Computed values

[PBEsol] C2 Hf3 N1 (P-3m1, trigonal): density of states within about 0.2 eV of the Fermi level = 0.160 states/eV per atom
[BEEF-vdW] Al1 La1 Pd1 (P-6m2, hexagonal): density of states within about 0.2 eV of the Fermi level = 0.881 states/eV per atom, mean Fermi velocity = 4.091 10⁵ m/s
[r2SCAN+rVV10] B2 La1 Os2 (Fddd, orthorhombic): density of states within about 0.2 eV of the Fermi level = 0.350 states/eV per atom
[r2SCAN+SOC] Al1 Ge2 Pd1 Sr1 (I-4m2, tetragonal): density of states within about 0.2 eV of the Fermi level = 0.228 states/eV per atom
[LDA] Ag2 Cu1 Zr1 (I-4m2, tetragonal), in the ZrAuAg2 lattice: density of states within about 0.2 eV of the Fermi level = 0.735 states/eV per atom, mean Fermi velocity = 3.821 10⁵ m/s
[HSE06] Ir2 Mg3 Rh1 (P4/mmm, tetragonal), in the RhNi2Mg3 lattice: density of states within about 0.2 eV of the Fermi level = 0.360 states/eV per atom
[HSE06] S1 Se3 Y4 (Pm-3m, cubic) (remark: doubtful: the k-mesh, or the interpolation on it, may be too coarse): density of states within about 0.2 eV of the Fermi level = 0.557 states/eV per atom
[OFR2] Pd1 Sn1 Y2 (Amm2, orthorhombic), in the Y2PdGe lattice: density of states within about 0.2 eV of the Fermi level = 0.524 states/eV per atom, mean Fermi velocity = 3.381 10⁵ m/s